Computed values

According to PBE0-D3(BJ)/SMD//B3LYP-D4 with no outer waters, the aqueous one-electron redox couple [VO$_2$(H$_2$O)$_4$]⁺, H⁺/[VO(OH)(H$_2$O)$_4$]⁺ (remark: the same calculation in ωB97M-V/SMD missed its lab check; the method's mean absolute error on like measurements is 0.38 V) has a standard half-cell reduction potential versus SHE of 1.06 V.

At the r2SCAN+rVV10 level, an isolated slab with 5 metal-atom layers built from bulk P21/c ZrO$_2$ in the ($\bar{1}$11) orientation (at +3% biaxial strain, bare) (remark: not checked against measurements) shows an average bond length d$_{avg}$ in cation layer 1 from the surface (mean of both sides of the slab) of 2.138 Å, an average bond length d$_{avg}$ in cation layer 2 from the surface (mean of both sides of the slab) of 2.157 Å and an average bond length d$_{avg}$ in cation layer 3 from the surface (mean of both sides of the slab) of 2.155 Å.

At the r2SCAN ΔSCF on r2SCAN+rVV10 geometries level, a surface Ru atom (bonded to H, 6 Al and 4 Ru, and to Si of the adsorbate; 0.2 Å above the adsorbate-free surface's top heavy atom) beside reacted SiH(NMe2)3 (split into C6H18N3Si (on Ru) and H (on Ru)) on bare RuAl(110) surface (coverage 1.00 per nm²) (remark: its lab check passed, but had no case like this; its calibration, in a metal, may not carry over; other products may be lower) shows an E$_B$(Ru 3d5/2) (E$_F$ = 0, calibrated to one experimental line) of 278.96 eV.

According to HSE06, Al on Si's site next to C on N's site in beta-Si3N4 in P63/m (charge +1, spin 1/2, on the N site with 3 Si at a mean 1.73 Å, about C1 symmetry, nucleus: N with 2 Si at 1.71 Å and 1 Al at 1.79 Å, 3.07 Å from the atom with the most spin) has a N$_p$↑ − N$_p$↓ in the atom's PAW sphere of 0.038 electrons.

According to r2SCAN + harmonic transition-state theory, Si dangling bond with two N and one O back bonds near the Si(001)/Si$_2$N$_2$O interface (3.5 Å into the amorphous Si2N2O from interface 1, total charge 0, reaction: Si-H + HF → Si-F + H2) (remark: one path at one site in one model; only H's modes are counted; no tunnelling; not checked against measurements) has a factor by which the forward reaction is faster with hydrogen than with deuterium at 125 °C of 3.6 and a factor by which the forward reaction is faster with hydrogen than with deuterium at 400 °C of 2.3.

At the r2SCAN+rVV10 level, the reaction H(g) → H(surface) on Ru(0001) slab, initially bare, with H surface coverage of 7.9 atoms per square nanometre (0.76 nm² cell) (remark: this method missed its lab check) shows a coverage-averaged reaction energy, 0 → this coverage of -3.02 eV.

According to r2SCAN, an O vacancy in alpha-quartz SiO$_2$ in #154 (net spin 1 μB at charge +1 and 0 μB at charge 0, in a metastable form at charge 0) (remark: one charge is never the lowest (negative U)) has a mass-weighted structural difference ΔQ = (Σ m$_i$ ΔR_i²)^½ between charge states +1 and 0 of 2.36 amu^½ Å and a peak atomic displacement for the +1/0 charge-state pair of 0.34 Å.

At the CCSD(T)//ωB97X-D3(BJ) level, the gas-phase dissociation GeH2(iPr) → GeH2 + iPr (remark: not checked against measurements) shows a bond dissociation energy at 0 K of 1.91 eV.